DFT results

B2 rhodium aluminide (space group Pm3̄m, cubic) / MACE-MPA-0 (machine-learned potential) / atomic volume 13.5 Å3/atom
Mo3InO9 (space group P6mm), +2.4% uniaxial strain along [0001] / HSE06 / net spin moment 0.08 μ_B/atom
TlNbOBr4 (space group C2), -0.8% biaxial strain in the (010) plane / r²SCAN+rVV10 / hole conductivity effective mass (directional harmonic mean) 0.597 m0 / E(ε) − E(0) 0.573 meV per atom / average of the two in-plane principal stresses (tension taken as positive) -0.343 GPa
zirconium chromium nitride Zr₄CrN₅ (space group R3̄m, rhombohedral), +3.6% uniaxial deformation along [0001], cell otherwise fixed / PET-OMat-S (machine-learned potential) / E(ε) − E(0) 15.56 meV per atom / uniaxial stress (tension positive) 12.08 GPa